{"formula": "H_i defect in amorphous In-Ga-Zn oxide, cation ratio In:Ga:Zn = 2:2:1", "case": "charge +1, H bonded to an O whose In neighbours lie at 2.02 and 2.18 Å, next O at 1.72 Å from the H", "xc": "r2SCAN", "remark": "a learned potential made the glass; this method's wavenumbers just missed their lab check", "harmonic O-H stretch wavenumber [cm-1]": 3134, "O-H bond length [Å]": 0.995, "Bader charge of H [e]": 0.63}
{"formula": "AlCl3F on Al-terminated Al3Ta(110)", "xc": "rev-vdW-DF2", "shortest bond from adsorbate Al to surface Ta [Å]": 2.76, "shortest bond from adsorbate Al to surface Al [Å]": 2.84, "shortest bond from adsorbate Cl to surface Al [Å]": 2.31, "shortest bond from adsorbate F to surface Al [Å]": 1.86, "longest Al-Cl bond length within the adsorbate [Å]": 2.52, "Al-F bond length within the adsorbate [Å]": 1.91}
{"formula": "a-Al2O3 slab with 7.2 surface OH per nm²", "case": "MoCl5 adsorbed on a full inhibitor layer of butanoic acid (bound by nPrCOOH + OH* → C4H7O2* + H2O; 4.5 per nm²), less one molecule per cell,, 1.11 nm² periodic slab model", "xc": "r²SCAN+rVV10", "remark": "one patch of a glass that a learned potential made; the reference layer relaxed to a lower form; the slab has a lower form", "shortest distance from the molecule's Cl to the surface's Al [Å]": 2.58, "shortest distance from the molecule's Mo to an inhibitor's O [Å]": 2.16, "height of the precursor's Mo above the undisturbed layer's top heavy atom [Å]": -0.9, "net Bader charge of the adsorbed molecule [e]": -0.12}
{"formula": "aqueous Si–N cleavage in a silicon nitride cluster model (ring Si(OH)2NH(SiH2NH), site Si(OH)2-NH, etching species HF2⁻)", "case": "3 added explicit waters, c(etchant) = 1 mol/L, along the associative path", "xc": "ωB97M-V/SMD//B3LYP-D4", "remark": "this method missed its lab check", "electronic energy of the reactant complex relative to the separated reactants [kJ/mol]": -55.4, "electronic energy of the first transition state relative to the separated reactants (Si-F forms) [kJ/mol]": -35.0, "electronic energy of the intermediate relative to the separated reactants (adduct) [kJ/mol]": -137.1, "electronic energy of the second transition state relative to the separated reactants (Si-N breaks) [kJ/mol]": -126.4, "electronic energy of the product complex relative to the separated reactants [kJ/mol]": -175.8}
{"formula": "gaseous CFBrI2⁻", "case": "doublet, anion of: bromofluorodiiodomethane", "xc": "ωB97X-D3(BJ)", "largest Br-C-I angle [degrees]": 112, "smallest F-C-I angle [degrees]": 106, "largest F-C-I angle [degrees]": 107, "I-C-I angle [degrees]": 115}
{"formula": "CH3CH(CH3)CHC(CH3)CH3(ads) → CH3C(CH3)CHC(CH3)CH3(ads) + H(ads) on the Ru(0001) surface", "xc": "harmonic transition-state theory on r²SCAN+rVV10//rev-vdW-DF2", "remark": "the same calculation in rev-vdW-DF2 missed its lab check on barriers", "log10 of the forward rate constant in s⁻¹ (200 °C)": 12.1, "log10 of the forward rate constant in s⁻¹ (300 °C)": 12.3, "log10 of the forward rate constant in s⁻¹ (400 °C)": 12.4, "log10 of the backward rate constant in s⁻¹ (300 °C, per site at unit coverages)": 5.8, "log10 of the reaction probability per collision from the gas (300 °C)": 0.0}
{"formula": "wurtzite AlN with Ca on 4.17% of the cation sites and Si on 4.17% of the cation sites", "case": "stress-free, one quasi-random Al44Ca2Si2N48 cell", "xc": "PBEsol", "remark": "the same calculation in r2SCAN+rVV10 missed its lab check", "optical permittivity perpendicular to c": 4.63, "optical permittivity along c": 4.84}
{"formula": "oxygen vacancy in amorphous gallium–zinc oxide (Ga:Zn atomic ratio 1:5)", "case": "model 1 (150 atoms/cell), Fermi level at E_C, reservoir ½O2", "xc": "HISS", "remark": "a learned potential made the glass; not checked against measurements", "formation energy at the most stable site (charge 0) [eV]": 3.68}